Computed values

PBEsol ΔSCF on HSE06 geometries run on HfO2 on Al2O3 (both amorphous), O atom (bonded to 3 Hf at 2.04 to 2.26 Å; 4.1 Å from the defect's centre; 4.2 Å into the amorphous HfO2 from the interface) at an O vacancy (charge +2; 0.5 Å into the amorphous HfO2 from the interface) in a stack (remark: atoms' shifts narrowly missed their lab check; one small model of the interface; includes a wider rearrangement of the stack; atoms move off their sites) finished: O 1s core-level shift with respect to the mean binding energy in the interior of a-HfO2 without the defect = 0.57 eV, O 1s initial-state shift with respect to the average binding energy in the interior of the amorphous HfO2 without the defect = 0.60 eV, core-hole relaxation contribution to the O 1s chemical shift vs. the defect-free a-HfO2 interior average = -0.03 eV
PBEsol ΔSCF on HSE06 geometries run on SiO2 film on the Si(001) substrate, O atom (bonded to 2 Si at 1.60 to 1.66 Å with an angle of 136°; 3.3 Å from the defect's centre; 0.6 Å into the Si from the interface) at a Si dangling bond (backed by three Si, a model of the Pb1 centre) with P in place of the Si (charge 0; 0.6 Å into the Si from the interface) in a stack (remark: atoms' shifts narrowly missed their lab check; one small model of the interface; includes this model's interface dipole) finished: O 1s core-level shift with respect to the mean binding energy in the interior of a-SiO2 without the defect = -1.44 eV, O 1s initial-state shift with respect to the average binding energy in the interior of the amorphous SiO2 without the defect = -0.12 eV, core-hole relaxation contribution to the O 1s chemical shift vs. the defect-free a-SiO2 interior average = -1.32 eV
r2SCAN ΔSCF on r2SCAN+rVV10 geometries run on bare Al(111), O atom (in OH; bonded to H, and to 2 Al of the surface) of the adsorbed product of the step H2O → OH* + H* (H2O dissociates at a bond to H), coverage 0.91 per nm² (remark: not checked against measurements; the product may have lower forms) finished: work-function-corrected O 1s binding energy shift vs. O with 2 bonded H neighbours in H2O vapour (Φ of the adsorbate-free surface added) = -3.83 eV, initial-state O 1s binding energy shift (vs. O bound to 2 H in gaseous H2O, work function of the adsorbate-free surface added) = 1.03 eV, final-state (FS) term of the O 1s CLS (ref. O bound to 2 H in H2O gas, adsorbate-free surface WF added) = -4.86 eV
r2SCAN ΔSCF run on amorphous phase of In-Ga-Zn-O with 5:1:6 cation stoichiometry, O atom (neighbours Zn at 1.90 Å (which has 3 O), Zn at 1.97 Å (4 O), Zn at 2.04 Å (5 O), In at 2.48 Å (5 O); 2.96 Å from the defect) at interstitial H (charge -1; as H on metal; nearest metals Zn at 1.7 Å, In at 1.9 Å, Zn at 2.2 Å, Zn at 3.3 Å and Zn at 3.3 Å) (remark: not checked against measurements; a learned potential made the glass; usually not the lowest form at this charge; without the cell's charged background, about 0.2 eV higher per unit of positive charge) finished: ΔBE(O 1s) relative to the O mean in the defect-free film = -0.20 eV
r2SCAN ΔSCF on HSE06 geometries run on (0001) GaN capped with HfO2, O atom (bonded to 2 Hf at 1.90 to 1.94 Å with an angle of 142°; 0.8 Å from the defect's centre; 2.4 Å into the amorphous HfO2 from the interface at the Ga face (0001) of GaN) at an O vacancy (charge 0; 2.5 Å into the amorphous HfO2 from the interface at the Ga face (0001) of GaN) in a stack (remark: atoms' shifts narrowly missed their lab check; one small model of the interface; atoms move off their sites) finished: ΔEB(O 1s) relative to the same atom in the defect-free system = -0.97 eV
LAK ΔSCF on r2SCAN geometries run on amorphous In-Ga-Zn oxide (In:Ga:Zn = 3:2:1), O atom (neighbours Ga at 1.81 Å (which has 4 O), In at 2.15 Å (6 O), In at 2.17 Å (4 O); 2.85 Å from the defect) at an O vacancy holding one H (charge -1; as H on metal; the missing O was bonded to 2 In, 1 Ga and 1 Zn; nearest metals Ga at 2.1 Å, In at 2.1 Å, Zn at 2.5 Å, In at 2.5 Å and In at 3.6 Å) (remark: not checked against measurements; a learned potential made the glass; metals trap two of the electrons, and in HSE06 such forms are almost never as stable as charge +1; includes a lasting rearrangement of the glass; without the cell's charged background, about 0.2 eV higher per unit of positive charge) finished: ΔBE(O 1s) relative to the O mean in the defect-free film = -0.55 eV
r2SCAN ΔSCF on HSE06 geometries run on HfO2/SiO2 on Si0.75Ge0.25(001) strained to Si, O atom (bonded to 2 Si at 1.64 Å with an angle of 138°; 2.5 Å from the defect's centre; 0.1 Å into the Si0.75Ge0.25 from the Si0.75Ge0.25/SiO2 interface at the channel's lower face) at interstitial H (charge 0; spin moment 1 μB; 1.4 Å into the amorphous SiO2 from the Si0.75Ge0.25/SiO2 interface at the channel's lower face) in a stack (remark: atoms' shifts narrowly missed their lab check; one small model of the interface; the alloy is an ordered stand-in; the mean of any spin-split line) finished: ΔEB(O 1s) relative to the same atom in the defect-free system = 0.02 eV
LAK ΔSCF on r2SCAN geometries run on amorphous Ga2O3, O atom (neighbours Ga at 1.85 Å (which has 4 O), Ga at 1.85 Å (4 O), Ga at 1.94 Å (4 O); 2.19 Å from the defect) at an O vacancy holding one H (charge +1; as H on metal; the missing O was bonded to 3 Ga; nearest metals Ga at 1.8 Å, Ga at 2.2 Å, Ga at 2.3 Å, Ga at 3.1 Å and Ga at 3.6 Å) (remark: not checked against measurements; a learned potential made the glass; without the cell's charged background, about 0.2 eV higher per unit of positive charge) finished: ΔBE(O 1s) relative to the O mean in the defect-free film = 0.78 eV
PBEsol ΔSCF on r2SCAN geometries run on monoclinic ZrO2 (space group P21/c, monoclinic), Mg_Zr-C_O pair, charge -2, on the O site with 3 Zr at 2.05 to 2.16 Å, atom: O with 2 Zr at 2.01 to 2.14 Å and 1 Mg at 2.06 Å, 2.1 Å from the defect (remark: such values missed their lab check) finished: O 1s XPS chemical shift vs. the equivalent site in the defect-free crystal = -0.73 eV, O 1s core-level shift with respect to the site-averaged pristine bulk value = -0.96 eV
HSE06 ΔSCF on r2SCAN geometries run on BN (space group F-43m, cubic), O_N-Be_B pair, charge 0, atom: O with 3 B at 1.60 Å and 1 Be at 1.70 Å, part of the defect (remark: such values missed their lab check) finished: O 1s core-level shift with respect to O_N in the +1 charge state = -0.91 eV
r2SCAN ΔSCF run on amorphous phase of In-Ga-Zn-O with 4:1:1 cation stoichiometry, O atom (neighbours Zn at 1.89 Å (which has 3 O), Ga at 1.94 Å (5 O), Zn at 2.09 Å (4 O), In at 2.17 Å (6 O); 2.84 Å from the defect) at an O vacancy holding one H (charge +1; as H on metal; the missing O was bonded to 3 In and 1 Zn; nearest metals In at 2.2 Å, In at 2.3 Å, Zn at 2.5 Å, In at 2.6 Å and Ga at 3.3 Å) (remark: not checked against measurements; a learned potential made the glass; without the cell's charged background, about 0.2 eV higher per unit of positive charge) finished: ΔBE(O 1s) relative to the O mean in the defect-free film = 0.57 eV
HSE06 ΔSCF on r2SCAN+rVV10 geometries run on amorphous InGaZnO4 with 6.9 OH per nm², O atom (in Cl2HOSi; bonded to H and Si; donating an H bond to O) of the adsorbed product of the step O-SiCl3* + H2O → O-SiCl2(OH)* + HCl (earlier: SiCl4 binds at O-H and loses Cl as HCl), coverage 0.86 per nm² (remark: not checked against measurements; one small patch, and a learned potential made the glass; the surface is metastable, as it has a lower form; the product may have lower forms) finished: O 1s binding energy shift relative to O bonded to 2 H in gas-phase H2O = -3.03 eV
HSE06 ΔSCF run on Al2O3 on InGaZn4O7 (both amorphous), O atom (bonded to 3 Al at 1.92 to 2.09 Å and 1 In at 2.04 Å; bonded to the added In; 1.9 Å into the amorphous Al2O3 from the interface) at In on Al's site (charge 0; 2.1 Å into the amorphous Al2O3 from the interface) in a stack (remark: atoms' shifts narrowly missed their lab check; one small model of the interface) finished: ΔEB(O 1s) relative to the same atom in the defect-free system = -0.11 eV
HSE06 ΔSCF run on Al2O3 on InGaZnO4 (both amorphous), O atom (bonded to 1 H at 0.96 Å, 1 Ga at 2.07 Å, 1 In at 2.21 Å and 1 Zn at 2.29 Å; bonded to the added H; 0.9 Å into the amorphous InGaZnO4 from the interface) at an O vacancy with added H (charge +3; 0.4 Å into the amorphous InGaZnO4 from the interface) in a stack (remark: atoms' shifts narrowly missed their lab check; one small model of the interface; includes a wider rearrangement of the stack; an unsure alignment; atoms move off their sites; the passivant doesn't stay bonded at the defect) finished: ΔEB(O 1s) relative to the same atom in the defect-free system = 2.67 eV
HSE06 ΔSCF run on SiO2/4H-SiC(1-100), O atom (bonded to 2 Si at 1.56 to 1.70 Å with an angle of 166°; 2.4 Å from the defect's centre; 3.8 Å into the amorphous SiO2 from the interface) at an O vacancy (charge +2; 2.6 Å into the amorphous SiO2 from the interface) in a stack (remark: atoms' shifts narrowly missed their lab check; one small model of the interface) finished: O 1s core-level shift with respect to the mean binding energy in the interior of a-SiO2 without the defect = 2.35 eV
r2SCAN ΔSCF run on amorphous phase of In-Ga-Zn-O with 5:1:3 cation stoichiometry, O atom (of those within 4 Å) whose 1s level changes most at interstitial H (charge -1) (remark: not checked against measurements; a learned potential made the glass; without the cell's charged background, about 0.2 eV higher per unit of positive charge; some sites include a lasting rearrangement of the glass; most sites probably have a lower form) finished: mean O 1s binding energy of the 3 sites bound to 1 In, 1 Ga and 2 Zn minus that of all O atoms in the defect-free film = 0.01 eV
HSE06 ΔSCF on r2SCAN geometries run on a-In-Ga-O (cation ratio In:Ga = 1:2), O atom (neighbours Ga at 1.82 Å (which has 5 O), Ga at 1.89 Å (5 O), Ga at 2.04 Å (5 O)), quenched, defect-free, sample ID 3 (remark: not checked against measurements; a learned potential made the glass) finished: ΔBE(O 1s) relative to the O mean in the defect-free film = -0.19 eV
LAK ΔSCF on r2SCAN geometries run on a-In-Zn-O (cation ratio In:Zn = 1:2), O atom (neighbours Zn at 1.97 Å (which has 4 O), Zn at 2.05 Å (4 O), Zn at 2.07 Å (5 O), In at 2.10 Å (6 O)), quenched, defect-free, sample ID 5 (remark: not checked against measurements; a learned potential made the glass) finished: ΔBE(O 1s) relative to the O mean in the defect-free film = -0.30 eV
r2SCAN ΔSCF run on MgO, V_Mg-Ti_Mg pair, charge 0, atom: O with 1 Ti at 2.00 Å and 5 Mg at 2.14 to 2.25 Å, 2.0 Å from the defect (remark: such values missed their lab check) finished: ΔBE(O 1s) vs. defect-free bulk = 0.67 eV, initial-state O 1s binding-energy shift with respect to the pristine crystal = 1.09 eV, final-state term of the O 1s CLS (referenced to the defect-free bulk) = -0.42 eV
r2SCAN ΔSCF on r2SCAN+rVV10 geometries run on Si0.5Ge0.5(100)-(2×1), with one H on each dimer atom, O atom (in C4H10AlO; bonded to C and Al) of the adsorbed product of the step Si-H* + AlMe2(OiPr) → Si-AlMe(OiPr)* + CH4, coverage 0.82 per nm² (remark: not checked against measurements; one random arrangement of the alloy; the product may have lower forms) finished: chemical shift ΔEb of the O 1s photoelectron line, taking O attached to C and Al in gas-phase AlMe₂(OiPr) as zero = -1.05 eV, initial-state part of the O 1s shift (relative to O bonded to C and Al in gaseous AlMe2(OiPr)) = 0.46 eV, final-state (screening) part of the O 1s shift (relative to O bonded to C and Al in gaseous AlMe2(OiPr)) = -1.51 eV
r2SCAN ΔSCF run on monoclinic HfO2, F_i-Zr_Hf pair, charge -1, atom: O with 2 Hf at 2.06 to 2.12 Å, 1 Zr at 2.10 Å, 1 F at 2.26 Å and 2 O at 2.46 to 2.65 Å, 2.1 Å from the defect (remark: such values missed their lab check) finished: O 1s XPS chemical shift vs. the equivalent site in the defect-free crystal = -0.62 eV, O 1s core-level shift with respect to the site-averaged pristine bulk value = -0.86 eV, initial-state component of the oxygen 1s XPS chemical shift, referenced to the same crystallographic site in the defect-free host = -0.53 eV, ΔEB(O 1s) due to final-state effects (vs. the same site in the pristine host) = -0.09 eV
r2SCAN ΔSCF on r2SCAN+rVV10 geometries run on hydroxylated hexagonal La2O3(0001) with a surface OH concentration of 10.0 × 10¹⁴ cm⁻², O atom (in C5H7O2; bonded to C, and to La of the surface) of reacted acetylacetone (enol) (split into C5H7O2 (on La) and H (on O)), surface coverage 0.83 nm⁻² (remark: not checked against measurements; one of several forms of this termination; the surface is metastable, as it has a lower form; other products may be lower; a little less sure, as it converged slowly) finished: shift in oxygen 1s binding energy from that of oxygen bonded to carbon in acetylacetone vapor = -2.12 eV, core-hole screening contribution to the O 1s shift relative to O bonded to C in gaseous pentane-2,4-dione = -1.34 eV
LAK ΔSCF on r2SCAN geometries run on amorphous phase of In-Ga-Zn-O with 10:1:1 cation stoichiometry, O atom (neighbours In at 2.05 Å (which has 5 O), In at 2.07 Å (6 O), In at 2.13 Å (6 O); 3.35 Å from the defect) at an O vacancy holding one H (charge +1; as H on metal; the missing O was bonded to 2 In and 1 Ga; nearest metals Ga at 2.0 Å, In at 2.3 Å, In at 2.7 Å, Zn at 3.7 Å and Ga at 3.8 Å) (remark: not checked against measurements; a learned potential made the glass; without the cell's charged background, about 0.2 eV higher per unit of positive charge) finished: ΔBE(O 1s) relative to the O mean in the defect-free film = -0.12 eV
HSE06 ΔSCF on r2SCAN geometries run on tetragonal TiSrO3, V_O-La_Sr pair, charge +3, on the O site with 2 Ti at 1.96 Å and 4 Sr at 2.67 to 2.85 Å, atom: O with 2 Ti at 1.93 to 2.05 Å, 1 La at 2.63 Å and 3 Sr at 2.64 to 3.02 Å, 2.6 Å from the defect (remark: such values missed their lab check) finished: O 1s XPS chemical shift vs. the equivalent site in the defect-free crystal = 0.15 eV, O 1s core-level shift with respect to the site-averaged pristine bulk value = 0.15 eV
PBEsol ΔSCF on HSE06 geometries run on ZrO2 on Al2O3 (both amorphous), O atom (bonded to 1 H at 1.01 Å, 1 Al at 1.82 Å and 1 Zr at 2.41 Å; bonded to the added H; 1.0 Å into the amorphous Al2O3 from the interface) at interstitial H (charge +1; 1.8 Å into the amorphous Al2O3 from the interface) in a stack (remark: atoms' shifts narrowly missed their lab check; one small model of the interface; includes this model's interface dipole) finished: O 1s core-level shift with respect to the mean binding energy in the interior of a-ZrO2 without the defect = 2.05 eV, O 1s initial-state shift with respect to the average binding energy in the interior of the amorphous ZrO2 without the defect = 1.04 eV, core-hole relaxation contribution to the O 1s chemical shift vs. the defect-free a-ZrO2 interior average = 1.01 eV
HSE06 ΔSCF on r2SCAN geometries run on ordered Hf0.5Zr0.5O2 (space group Pc, monoclinic), Y_Hf-Mg_Hf pair, polar orthorhombic phase, Hf and Zr in alternate (001) planes, charge -1, atom: O with 1 O at 1.51 Å, 1 Mg at 1.99 Å, 1 Zr at 2.22 Å and 1 Y at 3.05 Å, 2.0 Å from the defect (remark: such values missed their lab check) finished: O 1s XPS chemical shift vs. the equivalent site in the defect-free crystal = 2.31 eV, O 1s core-level shift with respect to the site-averaged pristine bulk value = 2.07 eV
LAK ΔSCF on r2SCAN geometries run on amorphous In-Ga-Zn oxide (In:Ga:Zn = 1:2:1), O atom (of a hydroxyl; neighbours Ga at 1.88 Å (which has 5 O), Ga at 1.98 Å (5 O); H at 0.969 Å; 0.97 Å from the defect) at interstitial H (charge -1; as a hydroxyl; nearest metals Ga at 2.3 Å, Ga at 2.3 Å, Zn at 2.8 Å, Zn at 3.0 Å and In at 3.0 Å) (remark: a learned potential made the glass; metals trap two of the electrons, and in HSE06 such forms are almost never as stable as charge +1; includes a lasting rearrangement of the glass; without the cell's charged background, about 0.2 eV higher per unit of positive charge) finished: ΔBE(O 1s) relative to the O mean in the defect-free film = 0.79 eV
LAK ΔSCF on r2SCAN geometries run on a-Ga-Zn-O (cation ratio Ga:Zn = 1:2), O atom (of a hydroxyl; neighbours Ga at 1.92 Å (which has 4 O), Zn at 2.12 Å (4 O), Zn at 2.34 Å (5 O); H at 0.974 Å; 0.97 Å from the defect) at interstitial H (charge -1; as a hydroxyl; nearest metals Zn at 2.5 Å, Ga at 2.5 Å, Zn at 2.6 Å, Zn at 2.7 Å and Zn at 3.0 Å) (remark: a learned potential made the glass; metals trap two of the electrons, and in HSE06 such forms are almost never as stable as charge +1; includes a lasting rearrangement of the glass; without the cell's charged background, about 0.2 eV higher per unit of positive charge) finished: ΔBE(O 1s) relative to the O mean in the defect-free film = 1.65 eV
r2SCAN ΔSCF run on amorphous phase of In-Ga-Zn-O with 2:1:3 cation stoichiometry, O atom (neighbours Ga at 1.86 Å (which has 4 O), Zn at 1.96 Å (4 O), Zn at 2.05 Å (4 O), In at 2.26 Å (6 O)), quenched, defect-free, sample ID 3 (remark: not checked against measurements; a learned potential made the glass) finished: ΔBE(O 1s) relative to the O mean in the defect-free film = 0.61 eV
LAK ΔSCF on r2SCAN geometries run on a-In-Zn-O (cation ratio In:Zn = 1:3), O atom (of a hydroxyl; neighbours Zn at 2.07 Å (which has 4 O), In at 2.22 Å (6 O), In at 2.35 Å (6 O); H at 0.974 Å; 0.97 Å from the defect) at interstitial H (charge +1; as a hydroxyl; nearest metals Zn at 2.4 Å, In at 2.5 Å, Zn at 2.5 Å, In at 2.6 Å and Zn at 3.0 Å) (remark: a learned potential made the glass; without the cell's charged background, about 0.2 eV higher per unit of positive charge) finished: ΔBE(O 1s) relative to the O mean in the defect-free film = 2.22 eV
HSE06 ΔSCF on r2SCAN geometries run on amorphous phase of In-Ga-Zn-O with 1:4:1 cation stoichiometry, O atom (neighbours Ga at 1.87 Å (which has 4 O), Ga at 1.90 Å (5 O), Zn at 2.00 Å (4 O)), quenched, defect-free, sample ID 4 (remark: not checked against measurements; a learned potential made the glass) finished: ΔBE(O 1s) relative to the O mean in the defect-free film = -0.33 eV
r2SCAN ΔSCF run on a-Ga-Zn-O (cation ratio Ga:Zn = 2:1), O atom (of a hydroxyl; neighbours Ga at 2.00 Å (which has 4 O), Zn at 2.01 Å (4 O), Ga at 2.19 Å (3 O); H at 1.008 Å; 1.01 Å from the defect) at interstitial H (charge -1; as a hydroxyl; nearest metals Ga at 2.5 Å, Zn at 2.5 Å, Ga at 2.5 Å, Ga at 2.7 Å and Ga at 2.8 Å) (remark: a learned potential made the glass; metals trap two of the electrons; without the cell's charged background, about 0.2 eV higher per unit of positive charge) finished: ΔBE(O 1s) relative to the O mean in the defect-free film = 1.29 eV